First-principles data

Within r2SCAN+U, CoFeO2(OH)2 (P21/c) is found to have a formation enthalpy of -1.30 eV atom⁻¹.

B2 CuZr (non-spin-polarized) was studied in DFT (r2SCAN), where its formation enthalpy equals -0.09 eV atom⁻¹.

Fe2Li7O9 (P1, no. 1) was studied in r2SCAN+U, where its mass density equals 3.42 g/cm³.

Within DFT (r2SCAN), AlPtNb (Pnma, no. 62) is found to have a shear modulus of elasticity of 88.1 GPa and a tensile modulus of 230 GPa.

Within hybrid DFT (HSE06), TaNaSe2 (P6_3/mmc, no. 194) is found to have a theoretical minimum direct energy gap of 1.66 eV.

Within r2SCAN+U, MnSO3F2 (P-1, no. 2) is found to have a mass density of 2.88 g/cm³ and an energy relative to the most stable decomposition products of 28 meV per atom.

Within DFT-PBE, SiOI2 (P2_1, no. 4) is found to have a formation enthalpy of -1.24 eV atom⁻¹.

RuKO3 (Pm-3m, no. 221) was studied in DFT (r2SCAN), where its mass density equals 5.35 g/cm³, its energy relative to the most stable decomposition products equals 50 meV per atom and its crystal binding energy relative to isolated atoms equals 4.50 eV atom⁻¹.

Within DD-r2SCANH with spin-orbit coupling, CaSr3S4 (R-3m, no. 166) is found to have a DD-r²SCANH Eg(min. direct) − Eg(fundamental) of 0.62 eV.

Within DFT (r2SCAN), In3Gd (Pm-3m, no. 221) is found to have a formation enthalpy of -0.53 eV atom⁻¹.

Within DFT (r2SCAN), Cu5Ba2P7 (P-4m2, no. 115) is found to have a volume of 19.0 Å³ per atom.

WLiKCl6 (Pmmm, no. 47) was studied in r2SCAN+U, where its maximum magnetic moment on an individual atom equals 1.23 μ_B, its μ0M equals 0.00 T and its energy advantage of parallel spin alignment over the best alternative arrangement equals -43 meV per magnetic atom.

Within r2SCAN+rVV10, Al2LiBr6Cl (P2_1, no. 4) is found to have a theoretical band-gap energy of 4.92 eV.

Within r2SCAN+U, Mn2FeO6 (P1) is found to have a formation enthalpy of -1.60 eV atom⁻¹.

Within DFT (r2SCAN), Ag2Na2O3 (C2/m, no. 12) is found to have a volume of 15.0 Å³ per atom.

Within r2SCAN+rVV10, ScCuK2Br6 (P2_1/c, no. 14) (non-spin-polarized) is found to have a mass density of 3.97 g/cm³ and a crystal binding energy relative to isolated atoms of 3.54 eV atom⁻¹.

Within DFT (r2SCAN), Ga5RhU (P4/mmm, no. 123) is found to have a formation enthalpy of -0.55 eV atom⁻¹.

NiMn (Pnma, no. 62) was studied in DFT (r2SCAN), where its energy relative to the most stable decomposition products equals 88 meV per atom and its N(EF) equals 0.41 per eV per atom.

Ti3LiO5 (Cm, no. 8) was studied in DFT (r2SCAN), where its maximum magnetic moment on an individual atom equals 0.41 μ_B, its μ0M equals 0.00 T, its Fermi-level spin polarization magnitude equals 0.0 % and its energy advantage of parallel spin alignment over the best alternative arrangement equals -7.1 meV per magnetic atom.

Within a test of r2SCAN+U+rVV10's magnetic order (no splitting calculated), TlWOCl4 (C2/m) is found to have a HSE06 mean altermagnetic band splitting of 0.000 eV.

PdIrFe2 (I4/mmm, no. 139) was studied in DFT (r2SCAN), where its mass density equals 12.49 g/cm³, its energy relative to the most stable decomposition products equals 51 meV per atom, its crystal binding energy relative to isolated atoms equals 5.26 eV atom⁻¹ and its N(EF) equals 0.68 per eV per atom.

nickel(II) selenite (Pnma, no. 62) was studied in DFT-PBE, where its mass density equals 5.49 g/cm³, its energy relative to the most stable decomposition products equals 35 meV per atom and its crystal binding energy relative to isolated atoms equals 4.06 eV atom⁻¹.

FeBa3N3 (P6_3/m, no. 176) was studied in r2SCAN+rVV10, where its maximum magnetic moment on an individual atom equals 1.55 μ_B, its μ0M equals 0.00 T and its energy advantage of parallel spin alignment over the best alternative arrangement equals -55 meV per magnetic atom.

Within DFT (r2SCAN), CsH7 (P213) is found to have a formation enthalpy of -0.04 eV atom⁻¹.